First-principles data

formula; symmetry; functional; remark; highest-frequency Γ mode without LO–TO splitting [cm^-1]
HfOTe; P4/nmm; PBEsol; without LO-TO splitting; 565